Calculated properties

a-InGaZnO4 (low density, 5.24 g/cc), O atom (neighbours Ga at 1.83 Å (which has 4 O), Zn at 1.93 Å (4 O), Zn at 1.95 Å (4 O)), quenched sample no. 8, free of defects | DFT (r2SCAN) (remark: not checked against measurements; a learned potential made the glass) | O 1s binding energy shift in the initial-state approximation, relative to the O mean in the pristine film: -0.14 eV